Simulation summary

| crystal | symmetry | functional | computed band gap [eV] |
|---|---|---|---|
| K₃SbO₄ | P4̄3n, no. 218 | TPSSh | 4.0 |